Simulation summary

* rhombohedral Hg2Cd3STe4 (space group R3m, #160): r2SCAN meta-GGA (remark: doubtful: the gap is so narrow that the bands may be inverted) mh* (harmonic average over directions) 0.069 m0
* trigonal Zn2Cu2Ca3P4 (space group P-3m1, #164): PET-MAD-S 1.6 (machine-learned potential) lowest optical phonon frequency at Γ (imaginary shown as negative) 62.63 cm-1
* tetragonal GaHfSe (space group P4/nmm, #129): vdW-DF3-opt2 calculated energy band gap 0.0 eV
* trigonal ordered Hf0.5Zr0.5N (space group P-3m1, #164): DFT (PBEsol) calculated energy band gap 0.0 eV
* monoclinic AlGaTe2Se (space group Cm, #8): r2SCAN meta-GGA cell volume per atom 30 Å³/atom
* hexagonal Ru3Mo (space group P6_3/mmc, #194): HSE06 hybrid DFT lowest optical phonon frequency at Γ (imaginary shown as negative) 121.7 cm-1
* TiAuSi2 (space group P4/mmm): SevenNet-0 (machine-learned potential) (remark: doubtful: it relaxed to a cell whose proportions differ from the given one's by over 8%) K0 123 GPa
* monoclinic InRhBr6 (space group C2, #5): rVV10 (remark: without LO-TO splitting) highest Γ-point phonon frequency 241 cm-1